First-principles data

Q: What does HSE06-D3(BJ)//r²SCAN+rVV10 give for the reaction Ge2H6(g) → GeH3* + GeH3* (dissociative adsorption; the two halves go to facing atoms of two dimer rows) at whichever two nearby dimer atoms give the lowest path (bare Si and bare Si) on clean Si(001)-2×1, calculated in a cell of four dimers (1.18 nm² cell) (remark: r2SCAN+rVV10 missed its lab check on barriers; a spin crossing wasn't calculated; a state with two lone dangling bonds may have a lower, spin-polarized form; its electronic state is in doubt)?
A: The reverse barrier is 2.04 eV.

Task: estimate the HISS result for an O vacancy near the interface of amorphous SiO2 on amorphous InGaZnO4 (model 2) (0.5 Å into the amorphous SiO2 from interface 2, total charge +2, reaction: H in the O vacancy + H on a nearby anion → the vacancy + H2) (remark: one path at one site in one model; not checked against measurements).
Answer: reverse barrier 0.58 eV

Q: What does HSE06-D3(BJ)//r²SCAN+rVV10 give for the etch step *In + *OH + HCl(g) → *In-Cl + H2O(g) (HCl turning OH into H2O, with its Cl going to In; once the site has reacted with 1 HCl) on bare amorphous InGaZnO4 surface (1.16 nm² cell) (remark: not checked against measurements; one patch of a glass that a learned potential made; other bonds change too; the reference surface relaxed to a lower form)?
A: The reverse barrier (from the adsorbed products) is 1.27 eV and the overall barrier (largest rise from any state to a later one, desorption included) is 1.20 eV.

Q: What does r²SCAN+rVV10 give for a Ga dangling bond (backed by three N) near the interface of SiO2 on GaN(1-100) (0.7 Å into the GaN from interface 2, total charge 0, reaction: Ga• + H2 → Ga-H + H) (remark: one path at one site in one model; a doubtful saddle; no saddle lies above both ends; the end was held apart, and is no minimum; not checked against measurements)?
A: The reverse barrier is 0.00 eV.

Task: estimate the HSE06 result for host O atom near the interface of a-HfO2 on a-InGa3Zn2O8 (4.0 Å into the amorphous InGa3Zn2O8 from interface 2, total charge +1, reaction: O-H → H on another O, sought towards the channel's middle) (remark: one path at one site in one model; the products have a lower arrangement; not checked against measurements).
Answer: reverse barrier 0.21 eV and reaction energy (final less initial state) 0.95 eV

Task: estimate the r²SCAN+rVV10 result for the reaction O-SiH(NMe2)2* → O-SiH(NMeCH2)* + HNMe2 (hydrogen transfer between ligands; following O-H* + SiH(NMe2)3 → O-SiH(NMe2)2* + HNMe2; the grafted Si is bonded to one O of the surface) on α-cristobalite SiO2(101) surface with a single-silanol density of 4.9 nm⁻² (1.63 nm² cell) (remark: not checked against measurements; a lower path may exist; other bonds change too).
Answer: reverse barrier (from the adsorbed products) 1.17 eV

Task: estimate the r²SCAN result for dangling bond on a silicon atom with two Si and one O nearest neighbors, in the vicinity of the interface of the Si(001)/SiO2/HfO2 stack (0.6 Å into the Si from interface 1, the upper (001) face of Si against SiO2, total charge 0, reaction: Si-H → bare Si + H on a nearby anion) (remark: one path at one site in one model; the products have a lower arrangement; the same calculation in HSE06 missed its lab check).
Answer: reverse barrier 0.18 eV and reaction energy (final less initial state) 3.14 eV

Task: estimate the HSE06 result for a gallium dangling bond back-bonded to three nitrogen atoms near the interface of Al2O3 with the (0001) surface of Al0.25Ga0.75N (0.9 Å into the Al0.25Ga0.75N from interface 1, the Ga face, (0001), of Al0.25Ga0.75N against Al2O3, total charge 0, reaction: Ga-H + H2O → Ga-OH + H2) (remark: one path at one site in one model; the products have a lower arrangement; not checked against measurements).
Answer: reverse barrier 0.82 eV and reaction energy (final less initial state) 0.01 eV

Task: estimate the HSE06-D3(BJ)//r²SCAN+rVV10 result for the etch step *GaCl2 + *N + HF(g) + HF(g) → *GaCl2-F + *N-H + HF(g) (HF splitting its H-F bond over GaCl2 and N, with a second HF as the proton's relay) on GaN(0001), with three Cl for every four top Ga atoms (1.05 nm² cell) (remark: not checked against measurements; a higher saddle may lie on the way; other bonds change too; the polar slab has an unscreened field; the product isn't quite the equation's; the saddle covers only a later part of the step; the saddle covers only part of the step).
Answer: reverse barrier (from an intermediate) 0.77 eV

Q: What does RPBE give for Ge_2O≡Ge dangling bond near the Ge(001)/Al2O3 interface (0.3 Å into the Ge from interface 2, the lower (001) face of Ge against Al2O3, total charge 0, reaction: Ge• + HF → Ge-F + H) (remark: one path at one site in one model; the released atom ends up bonded, not free; a doubtful saddle; no saddle lies above both ends; not checked against measurements)?
A: The reverse barrier is 0.22 eV.

Q: What does HSE06-D3(BJ)//r²SCAN+rVV10 give for the etch step (*N)2(*NH)SiBr + HF(g) → (*N)2SiBrF···*NH2 (HF adding across the Si-N back bond (to *NH)) on β-Si3N4(0001) slab capped with 6.0 NH2/nm² and 6.0 NH/nm² (1.50 nm² cell) (remark: r2SCAN+rVV10 missed its lab check on barriers; a higher saddle may lie on the way; other bonds change too; the product isn't quite the equation's)?
A: The reverse barrier is 1.74 eV.

Task: estimate the HISS result for vacant O site near the boundary between non-crystalline HfO2 and non-crystalline In2O3 (2.4 Å into the amorphous In2O3 from interface 1, total charge +2, reaction: H in the O vacancy + H on a nearby anion → the vacancy + H2) (remark: one path at one site in one model; an end point may not be fully relaxed; may include a change elsewhere in the stack; not checked against measurements).
Answer: reverse barrier 0.42 eV